Calculated properties

## the aqueous cleavage of the Si-O bond of SiH(CH3)2-OSiH3 (a cluster model of a silylated oxide or low-k film) by water (helped by H3PO4), 3 further explicit waters, etchant at 1 mol/L, associative path
r2SCAN-D4/SMD//B3LYP-D4 results
remark: this method missed its lab check; in ωB97M-V/SMD it lies below a neighboring minimum, so is no barrier from that side
Gibbs free energy of TS2 (Si–O bond cleavage with H transfer) relative to the separated reactants at 25 °C: 90.0 kJ/mol

## B(OH)2-OSi(OH)3 + H3O⁺ acid hydrolysis reaction in water (B-O cleavage, borosilicate glass cluster model), 6 additional explicit water molecules, 1 M etchant, associative mechanism
LC-ωPBE-D3(BJ)/SMD//B3LYP-D4 results
remark: this method missed its lab check; in ωB97M-V/SMD it lies below a neighboring minimum, so is no barrier from that side; probably too high, as the hydronium must stay beside the bond
free energy of the second transition state (2 hydrogen transfers) with respect to the isolated reactants at 25 °C: 47.1 kJ/mol
Gibbs energy ΔG at 25 °C of transition state 3 (boron–oxygen bond cleavage accompanied by hydrogen transfer) referenced to infinitely separated reactants: 49.7 kJ/mol

## the aqueous cleavage of the Si-O bond of SiF3-OSiH3 (a cluster model of SiO2) by water, 4 further explicit waters, in pure water, associative path
ωB97M-V/SMD//B3LYP-D4 results
remark: this method missed its lab check; in ωB97M-V/SMD it lies below a neighboring minimum, so is no barrier from that side
relative Gibbs energy of TS2 (hydrogen transfer, 25 °C, separated reactants as zero): 10.3 kJ/mol

## splitting of the Si–Si bond of the SiGe model cluster Si(OH)3-Si(GeH3)3 in water with HF2⁻ as the etching species, 3 additional explicit water molecules, 1 M etchant, associative mechanism
ωB97M-V/SMD//B3LYP-D4 results
remark: this method missed its lab check; the vibrations don't confirm a saddle
Gibbs energy change from the separated reactants to transition state 2 (Si–Si bond scission) at 25 °C: 35.7 kJ/mol

## NH2O⁻-induced Si–Si bond breaking in water at a SiH-Si vertex of the H-passivated Si10 cage mimicking Si(111), 3 additional explicit water molecules, 1 M etchant, associative mechanism
LC-ωPBE-D3(BJ)/SMD//B3LYP-D4 results
remark: this method missed its lab check; no saddle was found, so a constrained structure stands in for it
Gibbs energy change from the separated reactants to transition state 2 (Si–Si bond scission) at 25 °C: 68.6 kJ/mol

## wet-chemical step in which aqueous HF2⁻ breaks the Si-Cl bond on post-halogen-etch silicon (modeled as the cluster Si(SiH3)3-Cl), microsolvated with 1 extra H2O, 1 mol·L⁻¹ etchant, associative (via adduct)
LC-ωPBE-D3(BJ)/SMD//B3LYP-D4 results
remark: this method missed its lab check; no saddle was found, so a constrained structure stands in for it; with so few waters the separated reactants lie too high, so the etchant seems too reactive
G(TS2) − G(separated reactants) for the Si–Cl bond-breaking step at 25 °C: 2.5 kJ/mol

## hydrolysis of the Si–N bond in the silicon nitride cluster model Si(OH)3-NHSiH3 by water in aqueous solution, cluster-continuum, 1 added explicit waters, pure H2O, addition–elimination via an adduct
ωB97M-V/SMD//B3LYP-D4 results
remark: this method missed its lab check; in ωB97M-V/SMD it lies below a neighboring minimum, so is no barrier from that side
G(TS2) − G(separated reactants) for the Si–N bond-breaking step at 25 °C: 25.1 kJ/mol

## Zn–O cleavage by HCl(aq) in Zn(OH)(H2O)2–OZn(OH)(H2O)2 (In, Ga, Zn or Sn oxide model cluster, e.g. for IGZO or ITO), extra explicit H2O: 3, etchant: 1 mol/L, preassociated, pathway: metal binds incoming ligand first
ωB97M-V/C-PCM//B3LYP-D4 results
remark: this method missed its lab check; includes the metal's uptake of water; the metal may hold too few waters; forms with a further bridge, which can be much lower, were left out
G(TS2) − G(separated reactants) for the Zn–O bond-breaking step at 25 °C: -72.1 kJ/mol

## W–O bond cleavage in WO2(OH)-OWO2OH (a cluster model of WO3) by Cl⁻ in aqueous solution, pathway with the entering group first bound to the metal, at 1 M etchant with 3 more explicit waters
PBE0-D3(BJ)/SMD//B3LYP-D4 results
remark: this method missed its lab check; no saddle was found, so a constrained structure stands in for it; includes the metal's uptake of water; the metal may hold too few waters; forms with a further bridge, which can be much lower, were left out
G(TS2) − G(separated reactants) for the W–O bond-breaking step at 25 °C: 3.5 kJ/mol

## wet-etch step in which aqueous F⁻ together with NH4⁺ breaks the Si-N bond of Si(CH3)2(NH2)-NHSiH3 (cluster model for SiCN), explicit solvation by 3 extra waters, 1 molar etchant in preassociated form, associative channel
PBE0-D3(BJ)/SMD//B3LYP-D4 results
remark: this method missed its lab check; in ωB97M-V/SMD it lies below a neighboring minimum, so is no barrier from that side
G(TS2) − G(separated reactants) for the Si–N bond-breaking step at 25 °C: 39.4 kJ/mol

## aqueous oxidation of the Si-Si bond of SiH3-SiH3 (a cluster model of silicon) by H2O2 with HCl, +3 explicit H2O, [preassociated etchant] = 1 M, stepwise oxidation
ωB97M-V/C-PCM//B3LYP-D4 results
remark: this method missed its lab check; in ωB97M-V/SMD it lies below a neighboring minimum, so is no barrier from that side
G_rel of TS2 (Si–O formation, Si–Si and O–O scission, 25 °C, zero at isolated reactants): 139.0 kJ/mol

## oxidation of the Ge–Si bond in GeH(OH)2-SiH3 (a cluster model of SiGe) by aqueous H2O2 in the presence of HF, +3 explicit H2O, [preassociated etchant] = 1 M, stepwise oxidation
ωB97M-V/C-PCM//B3LYP-D4 results
remark: this method missed its lab check; no saddle was found, so a constrained structure stands in for it
Gibbs energy at 25 °C of the second transition state, where the silicon–oxygen bond forms, referenced to infinitely separated reactants: -3.0 kJ/mol
Gibbs free energy of the fourth transition state (Si-F bond cleavage) relative to the separated reactants at 25 °C: 18.6 kJ/mol

## wet step in which aqueous HF2⁻ breaks the Sn-O bond of Sn(CH3)2(OH)-OSn(OH)2CH3 (tin-oxo resist cluster model), pathway with the entering group first bound to the metal, at 1 M etchant with 3 more explicit waters
LC-ωPBE-D3(BJ)/SMD//B3LYP-D4 results
remark: this method missed its lab check; no saddle was found, so a constrained structure stands in for it; includes the metal's uptake of water; the metal may hold too few waters; forms with a further bridge, which can be much lower, were left out
Gibbs energy at 25 °C of the second transition state, where the tin–fluorine bond forms, referenced to infinitely separated reactants: -2.6 kJ/mol
Gibbs free energy of the fourth transition state (Sn-O bond cleavage) relative to the separated reactants at 25 °C: -0.4 kJ/mol

## Zr-N scission by HCl at an oxidized Zr nitride surface (aqueous, cluster model Zr(OH)3-NH2), extra explicit H2O: 3, etchant: 1 mol/L, preassociated, pathway: metal binds incoming ligand first
ωB97M-V/C-PCM//B3LYP-D4 results
remark: this method missed its lab check; includes the metal's uptake of water; the metal may hold too few waters
free-energy barrier height of TS2 vs. free reactants (Zr–O made, Zr–N broken), 25 °C: -135.2 kJ/mol

## Ge–Si oxidation by HO2⁻(aq) in SiGe modeled as the Ge(OH)2F-SiH3 cluster, extra explicit H2O: 3, etchant: 1 mol/L, reaction type: multistep oxidation
ωB97M-V/C-PCM//B3LYP-D4 results
remark: this method missed its lab check
Gibbs energy of the second transition state relative to the separated reactants (Si-O forms and Ge-O breaks, 25 °C): -3.1 kJ/mol
relative Gibbs free energy of intermediate 2 vs. separated reactants, target bond still intact, at 25 °C: -22.2 kJ/mol
Gibbs energy of the third transition state relative to the separated reactants (Ge-O forms, Ge-Si breaks, O-O breaks and H transfer, 25 °C): -12.7 kJ/mol

## Br2-induced oxidation in water of the Al–N linkage in an Al(OH)2(H2O)–NH2 cluster representing AlN, extra explicit H2O: 3, etchant: 1 mol/L, reaction type: multistep oxidation
ωB97M-V/C-PCM//B3LYP-D4 results
remark: this method missed its lab check; no saddle was found, so a constrained structure stands in for it; includes the metal's uptake of water; the metal may hold too few waters
Gibbs energy change from the separated reactants to transition state 2 (Br–Br bond scission) at 25 °C: 15.7 kJ/mol

## Si-O bond scission in Si(OSiH3)(CH3)2-OSiH3 (low-k OSG cluster model) by aqueous HF in the presence of H3PO4, explicit solvation by 3 extra waters, 1 molar etchant in preassociated form, associative channel
LC-ωPBE-D3(BJ)/SMD//B3LYP-D4 results
remark: this method missed its lab check; in ωB97M-V/SMD it lies below a neighboring minimum, so is no barrier from that side
Gibbs free energy of TS2 (Si–O bond cleavage with H transfer) relative to the separated reactants at 25 °C: 77.9 kJ/mol

## Si–N bond hydrolysis of the Si₃N₄ cluster model Si(NH2)3–N(SiH3)2 in water, assisted by CH₃COOH, 3 additional explicit water molecules, 1 M etchant, associative mechanism
ωB97M-V/SMD//B3LYP-D4 results
remark: this method missed its lab check; in ωB97M-V/SMD it lies below a neighboring minimum, so is no barrier from that side
relative Gibbs energy of TS2 (hydrogen transfer, 25 °C, separated reactants as zero): -3.4 kJ/mol

## attack of HF2⁻ in water that breaks the Si-Si bond of Si(OSiH3)(SiH3)2-SiH3 (a model cluster for native-oxide-covered silicon), 3 additional explicit water molecules, 1 M etchant, associative mechanism
PBE0-D3(BJ)/SMD//B3LYP-D4 results
remark: this method missed its lab check; in ωB97M-V/SMD it lies below a neighboring minimum, so is no barrier from that side
Gibbs energy change from the separated reactants to transition state 2 (Si–Si bond scission) at 25 °C: 83.9 kJ/mol
Gibbs free energy of TS3 (2 H transfers) relative to the separated reactants at 25 °C: 87.9 kJ/mol

## aqueous-phase B–O bond breaking in the BF2-OSi(OH)3 borosilicate-glass cluster model by HF and HCl, explicit solvation by 3 extra waters, 1 molar etchant in preassociated form, associative channel
r2SCAN-D4/SMD//B3LYP-D4 results
remark: this method missed its lab check; in ωB97M-V/SMD it lies below a neighboring minimum, so is no barrier from that side
relative Gibbs energy of TS2 (hydrogen transfer, 25 °C, separated reactants as zero): -34.6 kJ/mol

## cleavage of the Si–O bond by aqueous HF2⁻ in the Si(GeH3)3-OH cluster model of SiGe, 3 additional explicit water molecules, 1 M etchant, associative mechanism
ωB97M-V/SMD//B3LYP-D4 results
remark: this method missed its lab check; in ωB97M-V/SMD it lies below a neighboring minimum, so is no barrier from that side
Gibbs free energy of TS2 (Si–O bond cleavage with H transfer) relative to the separated reactants at 25 °C: 34.2 kJ/mol

## aqueous cleavage of the Si-O bond of SiF-O at a bridgehead of the cage Si(OSiH2O)3SiH (a cluster model of SiO2) by HF with H3O⁺, explicit solvation by 3 extra waters, 1 molar etchant in preassociated form, associative channel
LC-ωPBE-D3(BJ)/SMD//B3LYP-D4 results
remark: this method missed its lab check; in ωB97M-V/SMD it lies below a neighboring minimum, so is no barrier from that side
relative Gibbs energy of TS2 (hydrogen transfer, 25 °C, separated reactants as zero): 50.8 kJ/mol
relative Gibbs energy of TS3 (Si-O scission, 25 °C, separated reactants = 0): 53.6 kJ/mol

## reaction of Si(NH2)2(OH)-N(SiH3)2 (cluster model of silicon nitride) with HO2⁻ in water that cleaves the Si-N bond of the cluster while leaving the O-O bond of HO2⁻ intact, 3 additional explicit water molecules, 1 M etchant, associative mechanism
ωB97M-V/C-PCM//B3LYP-D4 results
remark: this method missed its lab check; in ωB97M-V/SMD it lies below a neighboring minimum, so is no barrier from that side
relative Gibbs energy of TS2 (hydrogen transfer, 25 °C, separated reactants as zero): 57.6 kJ/mol

## the aqueous cleavage of the Si-Si bond of SiHF-Si on an edge of a ten-atom cage cut from silicon and capped with H, as on a (100) face (a cluster model of silicon) by F⁻ with NH4⁺, 3 further explicit waters, etchant at 1 mol/L, its parts already together, associative path
ωB97M-V/C-PCM//B3LYP-D4 results
remark: this method missed its lab check; no saddle was found, so a constrained structure stands in for it; in ωB97M-V/SMD it lies below a neighboring minimum, so is no barrier from that side
Gibbs energy change from the separated reactants to transition state 2 (Si–Si bond scission) at 25 °C: 49.3 kJ/mol

## rupture of the Si–N linkage of SiF3–NHSiH3 (a molecular model of silicon nitride) on reaction with the F⁻ ion in water, 2 additional explicit water molecules, 1 M etchant, associative mechanism
r2SCAN-D4/SMD//B3LYP-D4 results
remark: this method missed its lab check; in ωB97M-V/SMD it lies below a neighboring minimum, so is no barrier from that side
Gibbs energy at 25 °C of the second transition state, where the silicon–oxygen bond forms, referenced to infinitely separated reactants: -12.7 kJ/mol

## aqueous H2O2 with HCl oxidizing the Ge-Ge bond of the germanium model cluster GeH(GeH3)(OH)-GeH3, +3 explicit H2O, [preassociated etchant] = 1 M, stepwise oxidation
ωB97M-V/C-PCM//B3LYP-D4 results
remark: this method missed its lab check; in ωB97M-V/SMD it lies below a neighboring minimum, so is no barrier from that side
relative Gibbs energy of TS2 (hydrogen transfer, 25 °C, separated reactants as zero): 21.3 kJ/mol

## wet-chemical scission of the tin silicate model compound SnF3–OSi(OH)3 at its Sn–O linkage by HF combined with H3O⁺ in aqueous medium, extra explicit H2O: 3, etchant: 1 mol/L, preassociated, pathway: metal binds incoming ligand first
PBE0-D3(BJ)/SMD//B3LYP-D4 results
remark: this method missed its lab check; in ωB97M-V/SMD it lies below a neighboring minimum, so is no barrier from that side; includes the metal's uptake of water; the metal may hold too few waters; forms with a further bridge, which can be much lower, were left out
relative Gibbs energy of TS2 (hydrogen transfer, 25 °C, separated reactants as zero): -90.1 kJ/mol

## hydrolytic Si-O bond scission of Si(OH)3-OPO(OH)2 (PSG cluster) in water, assisted by NH3, 3 additional explicit water molecules, 1 M etchant, associative mechanism
ωB97M-V/C-PCM//B3LYP-D4 results
remark: this method missed its lab check; in ωB97M-V/SMD it lies below a neighboring minimum, so is no barrier from that side
G(TS2) − G(separated reactants) for the Si–O bond-breaking step at 25 °C: -16.3 kJ/mol

## Si(OH)2F–OSi(OH)3 + H3O⁺(aq) (Si–O acid hydrolysis, SiO2 cluster model), 4 additional explicit water molecules, 1 M etchant, associative mechanism
PBE0-D3(BJ)/SMD//B3LYP-D4 results
remark: this method missed its lab check; in ωB97M-V/SMD it lies below a neighboring minimum, so is no barrier from that side; probably too high, as the hydronium must stay beside the bond
relative Gibbs energy of TS2 (hydrogen transfer, 25 °C, separated reactants as zero): 47.9 kJ/mol

## the aqueous cleavage of the Zr-O bond of Zr(OH)3-OSi(OH)3 (a cluster model of a silicate of Zr) by HCl, 3 further explicit waters, etchant at 1 mol/L, its parts already together, a path on which the metal first binds the new group
r2SCAN-D4/SMD//B3LYP-D4 results
remark: this method missed its lab check; includes the metal's uptake of water; the metal may hold too few waters; forms with a further bridge, which can be much lower, were left out
free energy of the second transition state (2 hydrogen transfers) with respect to the isolated reactants at 25 °C: -37.7 kJ/mol

## GaCl2(H2O)–SbH2 + H3O⁺(aq) (Ga–Sb acid hydrolysis, GaSb cluster model), reactants plus 3 explicit H2O, etchant conc. 1 M, hydrolysis route
r2SCAN-D4/SMD//B3LYP-D4 results
remark: this method missed its lab check; the vibrations don't confirm a saddle; includes the metal's uptake of water; the metal may hold too few waters
G(TS2) − G(separated reactants) for the Ga–Sb bond-breaking step at 25 °C: 48.9 kJ/mol

## aqueous Si–N bond cleavage in Si(NHSiH3)(NH2)2-NHSiH3 (Si3N4 cluster model) by H2O with the assistance of NH3, 3 additional explicit water molecules, 1 M etchant, associative mechanism
r2SCAN-D4/SMD//B3LYP-D4 results
remark: this method missed its lab check; in ωB97M-V/SMD it lies below a neighboring minimum, so is no barrier from that side
free energy of the second transition state (2 hydrogen transfers) with respect to the isolated reactants at 25 °C: 43.7 kJ/mol
Gibbs free energy of the fourth transition state (Si-N bond cleavage) relative to the separated reactants at 25 °C: 27.0 kJ/mol